| Compound | Symmetry | Case | Theory | Remark | Result |
|---|---|---|---|---|---|
| non-crystalline In-Ga oxide of metal composition In:Ga = 3:1 | - | In atom (bonded to 5 O and 1 H; to 5 O without the defect; 2.19 Å from the defect) at an O vacancy with one H 2.3 Å away (charge -1; as H on metal; the missing O was bonded to 3 In; the metals nearest to the vacant site are In at 1.3 Å, In at 2.0 Å, In at 2.5 Å, In at 3.7 Å and In at 3.8 Å) | HSE06 on r2SCAN geometries | such values missed their lab check, which had only other elements; a learned potential made the glass; the structure isn't a minimum in HSE06; it may ionize in a larger cell; metals trap two of the electrons, and in HSE06 such forms are almost never as stable as charge +1 | ¹¹⁵In quadrupole coupling C_Q (eQV_zz/h) -128 MHz |
| wet-chemical oxidation of the Si-H bond of SiF3-H by H2O2 with added HF in aqueous solution | - | 3 additional explicit water molecules, 1 M preassociated etchant, stepwise oxidation | PBE0-D3(BJ)/SMD//B3LYP-D4 | this method missed its lab check | G(reactant complex) − G(separated reactants) at 25 °C 28.4 kJ mol⁻¹; G_rel of the Si–O bond-forming, H-transfer transition state TS1 (25 °C, zero at separated reactants) 37.0 kJ mol⁻¹; Gibbs free energy change for forming the intermediate adduct from the separated reactants at 25 °C 21.8 kJ mol⁻¹; Gibbs free energy of TS2 (H–O bond formation, Si–H and O–O bond cleavage) relative to the separated reactants at 25 °C 62.8 kJ mol⁻¹; G(product complex) − G(separated reactants) at 25 °C -464.1 kJ mol⁻¹ |
| Hf(CH3OH)(MeCp)2(NH) adsorbed on Hf/N-terminated HfN(100) | - | - | optB88-vdW//rev-vdW-DF2 | the same calculation in rev-vdW-DF2 missed its lab check; a pose with a barely broken bond is lower; some starts fell apart, so it may be short-lived | formation energy relative to Hf(s), CH4(g), H2O(g), NH3(g) and H2(g) 8.72 eV |
| NbAl3 | I4/mmm | Y on Al's site, the lowest of the inequivalent sites | optB86b-vdW on r2SCAN geometries | not checked against measurements | Y impurity formation energy, referenced to bulk Y and bulk Al 1.60 eV |
| a single Ni adatom at a B step (with a triangular microfacet) of Mg(0001) | - | - | r2SCAN+rVV10 | the adatom is metastable, as it's lower once it enters or rearranges the surface | adsorption energy difference between the foot of the step and the terrace (step minus terrace, negative if the step is favored) -0.966 eV |
| one excess Co atom in hydrogenated a-SiCN at 21 at.% H | - | q = +1, EF = Eg/2 above the VBM, average of the lowest-energy sites of all cells | DD-PBE0 on r2SCAN geometries | not checked against measurements; the glass is a bond-switching model; the guest binds to a flaw of the glass in some cells; the glass settled further in some cells | E_sol vs. isolated Co atom -2.77 eV |
| phosphosilicate glass with one P to eight Si (modelled as Si32P4O74) | - | reaction P=O + H2 → P(H)-OH of one molecule with one P=O bond, at the bond with the lowest transition state found | r2SCAN on r2SCAN+rVV10 geometries | barely checked against measurements; the glass is a bond-switching model; probably about 0.2 eV too low, to judge by coupled cluster on molecules | activation energy relative to the molecule's lowest-energy state next to the bond 1.66 eV |
| Lu-doped monoclinic HfO2 (P21/c) with Lu on 6.25% of cation sites and charge-compensating vacancies on 1.56% of O sites | - | epitaxial constraint: polar phase (111), biaxial strain 0%, orientation of lowest energy for this phase, 1 SQS, Hf30Lu2O63 | DFT (PBEsol) | not checked against measurements; the monoclinic phase is strongly distorted | energy above the polar Pca2_1 film 38.5 meV per formula unit |
| H_i near the interface of In0.5Ga0.5As grown pseudomorphically on InP(001) | - | in InP, 3.4 Å from interface 1, +1 charge state attached to 1 P, -1 charge state attached to 1 In | hybrid DFT (HSE06) | one site in one model; its depth differs with its charge | total spin moment in charge state -1 0.00 μB; distance from the H atom to its nearest bonded neighbor, In, in the -1 charge state 2.019 angstrom; net atomic charge on the H atom from IAO population analysis, charge state -1 -0.27 e |
| OH-terminated 4H-SiC(0001), one OH per outermost Si atom | - | ordered monolayer of the aminosilane C14H16F17NSi (O-H* + R-SiMe2(NMe2) → O-SiMe2R* + HNMe2, R = 1H,1H,2H,2H-perfluorodecyl), areal density 2.04 nm⁻², 1-molecule supercell | optB88-vdW on rev-vdW-DF2 geometries | this kind of calculation missed its lab check; on the hexagonally stacked one of this polytype's two terraces; such changes were mostly too negative; the uncoated slab has two close forms, which differ in work function; the reference surface relaxed to a lower form | work function shift ΔΦ on coating (vacuum-level step, excluding band bending) 0.24 eV |
| Ge(110) surface with each topmost Ge atom bonded to one H atom | - | etch step Cl2(g) → Cl (on a further Ge) + Cl (on the site's own Ge and its neighbour Ge), with the surface's Ge-Ge and Ge-Ge (the named bond) parted (the first reaction of Cl2 near the Ge-Ge chain bond of (*Ge)(*GeH)2GeCl), computational cell spanning 1.36 nm² in the surface plane | transition-state theory on r2SCAN+rVV10 | this method missed its lab check on barriers; another bond may react more easily | decadic logarithm of the barrier-crossing frequency per vacant site in s⁻¹ from the gas at 1 Torr and 25 °C -3.5; decadic logarithm of the barrier-crossing frequency per vacant site in s⁻¹ from the gas at 1 Torr and 250 °C -0.8; decadic logarithm of the barrier-crossing frequency per vacant site in s⁻¹ from the gas at 1 Torr and 600 °C 0.8; log₁₀[k(25 °C)/s⁻¹] for reaction from the adsorbed complex 2.2; log₁₀[k(250 °C)/s⁻¹] for reaction from the adsorbed complex 6.6; log₁₀[k(600 °C)/s⁻¹] for reaction from the adsorbed complex 9.0 |
| surface reaction SiIN(CH3)2_ads → N(CH3)2_ads + SiI_ads on Mo5Si3(110), Si termination | - | - | harmonic transition-state theory on optB88-vdW//rev-vdW-DF2 | the same calculation in rev-vdW-DF2 missed its lab check on barriers | lg(k_fwd/s⁻¹) at 200 °C 2.0; lg(k_fwd/s⁻¹) at 300 °C 3.7; lg(k_fwd/s⁻¹) at 400 °C 4.9; lg(k_rev/s⁻¹) at 300 °C, site-normalised, unit coverages 1.8 |
| bare β-Ga2O3 (010) surface | - | I atom (bonded to 2 Ga of the surface) of reacted SiH2I2 (split into SiH2 (on O) and 2 × I (on Ga)), adsorbed at a surface density of 0.73 × 10¹⁴ per cm² | r2SCAN+rVV10 | the surface is metastable, as it has a lower form; other products may be lower | minimum I–Ga bond distance to the substrate 2.61 angstrom; distance from I to the farthest surface Ga atom bonded to it 2.75 angstrom; vertical distance above the highest heavy atom of the adsorbate-free surface 2.0 angstrom |
| free-standing (011) slab of monoclinic (P21/c) Hf0.5Zr0.5O2 with 8 cation layers | - | cations ordered in alternating Hf and Zr planes, 1 HCl per surface, in-plane cell area 38 Å² | PBEsol on r2SCAN+rVV10 geometries | not checked against measurements; sensitive to the arrangement of H | absolute vacuum-level difference between the two surfaces 0.08 eV |
| bare (111)-oriented Ir | - | band of the rock of CH3 bonded to C (the 3rd highest in wavenumber of 3 such; 4 modes per cell) at the reacting site after the step ZnEt2 → ZnEt* + Et*, cell covering 1.0 square nanometres | r2SCAN+rVV10 | such values missed their lab check in r2SCAN+rVV10; noisy force constants; the product may have lower forms | position of the band's lowest-lying mode in the harmonic approximation 906 cm-1; max. harmonic freq. in the band 948 cm-1 |
| non-crystalline In-Zn oxide of metal composition In:Zn = 1:5 | - | In atom (neighbours O at 2.14, 2.19, 2.23 and 2.42 Å; nearest metal Zn at 3.07 Å; 2.22 Å from the defect) with the most spin in its sphere at an O vacancy holding one H (charge 0; as H on metal; the missing O was bonded to 3 In; nearest metals In at 2.1 Å, In at 2.2 Å, In at 2.8 Å, In at 3.5 Å and Zn at 3.6 Å) | DFT (r2SCAN) | a learned potential made the glass; it may ionize in a larger cell; this form is never the stable one in HSE06 | local s spin magnetization inside the PAW sphere 0.196 electrons; p-electron spin moment of the atom within its PAW sphere 0.079 electrons; local d spin magnetization in the PAW sphere 0.000 electrons |
| a shorted capacitor of polar (Pca21) ZrO2 (001) between W(110) electrodes | - | 8 cation planes thick, bcc W strained to fit the film, abrupt single-domain model, polarization counted from cubic fluorite, polarized from bottom to top, with one O moved from the film's outermost layer into the electrode at the top interface, one per 80 Å², neutral cell, planes counted from the interface that the polarization points away from | r2SCAN+rVV10 | not checked against measurements | out-of-plane polar cation–anion displacement in cation layer 2 0.27 angstrom; out-of-plane polar cation–anion displacement in cation layer 3 0.29 angstrom; out-of-plane polar cation–anion displacement in cation layer 4 0.29 angstrom; out-of-plane polar cation–anion displacement in cation layer 5 0.29 angstrom; out-of-plane polar cation–anion displacement in cation layer 6 0.30 angstrom; out-of-plane polar cation–anion displacement in cation layer 7 0.30 angstrom |
| single interstitial Rh atom in a-GeO2 | - | defect charge +1, ensemble average over cells | PBEsol on r2SCAN geometries | not checked against measurements; a learned potential made the glass | diffusion barrier for 10 Å of travel starting at the global-minimum site 1.68 eV |
| hydroxyl-terminated α-Al2O3(0001) at a bridging OH coverage of 15.3 nm⁻² | - | Cl atom (in Cl3W; bonded to W; accepting an H bond from O; one of 3 alike) of the adsorbed product of the step O-H* + O-WCl4* → (O)2WCl3* + HCl (earlier: WCl5 binds at O-H and loses Cl as HCl), adsorbed at a surface density of 0.73 × 10¹⁴ per cm² | r2SCAN ΔSCF on r2SCAN+rVV10 geometries | not checked against measurements; the product may have lower forms | ΔBE_initial(Cl 2p3/2) vs. Cl bonded to H in HCl(g) -2.45 eV |
| tetragonal strontium titanate | I4/mcm | point defect Mo_Ti, charge +1, spin 1/2, about C1 symmetry, nucleus: O with 1 Mo at 1.96 Å, 1 Ti at 1.99 Å and 2 Sr at 2.70 to 2.72 Å, 1.96 Å from the atom with the most spin | r2SCAN on HSE06 geometries | some of the distortion may be the host's own | electric quadrupole interaction constant eQV_zz/h of O-17 -1.65 MHz; local spin population from Voronoi analysis 0.052 electrons |
| tetragonal (P42/nmc) ZrO2 with C on 1.56% of the anion sites and compensating vacancies on 1.56% of the O sites | - | stress-free, Zr32CO62 cell | hybrid DFT (HSE06) | not checked against measurements | calculated Eg (counting any defect levels) 3.91 eV |
| InAs (F-43m) with 6.25% of the In atoms replaced by Pb (1.1×10²¹ cm⁻³) | - | ordered neutral dopants, r2SCAN+rVV10 lattice parameters of the pristine host, spin-orbit coupling neglected | DFT (r2SCAN) | not checked against measurements; the doped cell's gap is inverted; its carriers are neither clearly free nor bound | doping-induced shift of the lowest sublevel of the split conduction band edge (majority spin) -0.258 eV; spectral weight of the lowest sublevel of the split conduction band edge (majority spin) 88 %; dopant-induced energy shift of the second-lowest level arising from conduction-band-edge splitting in the majority-spin channel 1.052 eV; majority-spin spectral weight of the second-lowest split conduction-band-edge level 10 % |
| tetragonal (P42/nmc) ZrO2 | - | clamped to the polar phase's (101) plane at +3% biaxial strain, in its own lowest orientation | DFT (r2SCAN) | the same calculation in r2SCAN+rVV10 missed its lab check; the tetragonal cell is distorted, and is tetragonal only on average | energy above the polar Pca2_1 film 0.2 meV per formula unit |
| ferroelectric o-phase (Pca21) Hf0.5Zr0.5O2 (001) layer between two grounded O-terminated IrO2 (100) contacts | - | 8 cation planes thick, ordered alloy, rutile IrO2 strained to fit the film, abrupt single-domain model, polarization counted from cubic fluorite, with 1/2 O added for each outermost cation at its top interface, polarized toward the top interface, reached by spontaneous reversal from the opposite polarity | LDA on r2SCAN+rVV10 geometries | not checked against measurements; the reference film became distorted at an interface; includes any change in the interface's reconstruction | energy change from the stoichiometric interface (relative to O2 at 0 K, uncorrected, with the stoichiometric capacitor polarized the opposite way) -0.69 eV per O added |
| chlorine-passivated Si(111) surface with one Cl per outermost Si atom | - | O atom (bonded to 2 Si of the surface) of reacted H2O2 (split into H2O (with no bond to the surface) and O (on Si)), adsorbed at a surface density of 0.87 × 10¹⁴ per cm² | PBEsol ΔSCF on r2SCAN+rVV10 geometries | not checked against measurements; other products may be lower | BE(O 1s) − BE(O 1s of O bonded to H and O in gaseous H2O2) -4.23 eV |
| Al2O3 on Si(001) | - | Al atom (bonded to 5 O at 1.77 to 2.04 Å; 2.6 Å from the defect's centre; 2.0 Å into the amorphous Al2O3 from the interface) at an O vacancy with added 2 H (charge 0; 0.2 Å into the Si from the interface) in a stack | HSE06 ΔSCF | atoms' shifts narrowly missed their lab check; one small model of the interface; includes a wider rearrangement of the stack; the frozen core made Al's shifts 12% off in test molecules | Al 2p chemical shift from the average binding energy in the bulk-like region of the amorphous Al2O3 in the absence of the defect -0.09 eV |
| anatase TiO2 | I41/amd | Co on Ti's site, charge +2, spin 3/2, about C1 symmetry, nucleus: O with 1 Co at 1.83 Å and 2 Ti at 2.16 to 2.32 Å, 1.83 Å from the atom with the most spin | DD-PBE0 on HSE06 geometries | a lower, rearranged state exists | Fermi contact hyperfine coupling a_iso of ¹⁷O -17.1 MHz; uniaxial hyperfine constant b of the oxygen-17 nucleus (A∥ = a + 2b) -40.1 MHz; electric quadrupole interaction constant eQV_zz/h of O-17 -10.9 MHz; local spin population from Voronoi analysis 0.790 electrons |
| a-InGaZnO (In:Ga:Zn = 2:3:1) | - | O atom (bonded to 3 In and 1 Ga at 2.08 to 2.22 Å), quenched, defect-free, sample ID 7 | DFT (r2SCAN) | such values missed their lab check; a learned potential made the glass | ¹⁷O quadrupole coupling constant (C_Q) -1.85 MHz; electric-field-gradient (EFG) asymmetry η 0.89 |
| amorphous In-Zn oxide (In:Zn = 2:1) | - | O atom (bonded to 2 In and 2 Zn at 1.89 to 2.32 Å), defect-free, quenched sample 7 | HSE06 on r2SCAN geometries | such values missed their lab check; a learned potential made the glass | ¹⁷O quadrupole coupling constant (C_Q) 2.79 MHz |
| gaseous IrCp(vtms) | - | name: (cyclopentadienyl)(vinyltrimethylsilane)iridium | binary-encounter-Bethe (BEB) theory on G0W0 levels//ωB97X-D3(BJ) | not checked against measurements | 8 eV total electron ionisation (EI) cross-section 0.538 Å²; 10 eV total electron ionisation (EI) cross-section 2.17 Å²; 12 eV total electron ionisation (EI) cross-section 4.71 Å²; 15 eV total electron ionisation (EI) cross-section 9.49 Å²; 20 eV total electron ionisation (EI) cross-section 18.4 Å²; 30 eV total electron ionisation (EI) cross-section 30.5 Å² |
| HfO2/SiO2 gate stack on Si(001) | - | O atom (bonded to 3 Hf at 2.05 to 2.08 Å; 1.4 Å from the defect's centre; 2.6 Å into the amorphous HfO2 from the SiO2/HfO2 interface nearest the channel's upper face) at an O vacancy (charge 0; 1.6 Å into the amorphous HfO2 from the SiO2/HfO2 interface nearest the channel's upper face) in a stack | r2SCAN ΔSCF on HSE06 geometries | atoms' shifts narrowly missed their lab check; one small model of the interface; atoms move off their sites; the defect has rebonded away from its first site; includes this model's interface dipole | O 1s core-electron binding energy (CEBE) minus its mean inside the amorphous SiO2 on the channel's top face without the defect -1.34 eV |
| decomposition of CoH(PF3)4* to Co(PF3)4* + H* over Co/Si-terminated CoSi(100) in the presence of preadsorbed atomic phosphorus (5.1 atoms/nm²) | - | 1.56 nm² of surface per periodic cell | optB88-vdW//rev-vdW-DF2 | the same calculation in rev-vdW-DF2 missed its lab check on clean surfaces' barriers; it binds differently on the clean surface; the clean surface's cell may differ in width; the clean surface's value is doubtful | coverage-induced shift of the transition-state energy from its clean-surface value, both relative to the gas phase 0.84 eV |